TiMo5PtAl (Pmm2), neutral Pt vacancy, 32-atom cell, from the pure elements
functional: DFT-HSE06
remark: doubtful: it includes the strain energy of another functional's geometry
defect formation enthalpy ΔH_f: 4.60 eV

TiSnS₄ (010) surface (P2₁/c, #14), slab thickness = 9.2 Å
functional: DFT-r2SCAN
ionization potential (IP): 5.51 eV

La₅Ag₄Cu (110) surface (P4/mmm, #123), slab thickness = 5.2 Å
functional: DFT-r2SCAN
electron work function: 2.75 eV

Rb₂PtTe₂ (Immm, #71)
functional: DFT-r2SCAN
calculated E_g (direct): 1.641 eV